Calculated properties

The recoil ejection of O from the surface of bare bixbyite In2O3(111) (1.78 nm² slab at 0 K, O launched along the outward normal from 1.36 Å below the top atom, 4 bonds to substrate In) was studied in r²SCAN (remark: not checked against measurements), where its single-point removal energy of neutral O with no geometry optimization equals 6.46 eV.
Within HSE06 on r²SCAN geometries, the recoil ejection of AlF from the surface of rearranged form of amorphous Al2O3 with F, then modified (O replaced by 2 F: 1.8 per nm²) (kick along the outward normal to the group AlF as a whole, which has 1 Al-O and 3 Al-F bonds to the surface and whose Al lies 1.46 Å below the highest atom, 1.11 nm² cell at 0 K) (remark: not checked against measurements; a learned potential made the glass) is found to have an unrelaxed removal energy of neutral AlF (all atoms fixed) of 12.75 eV.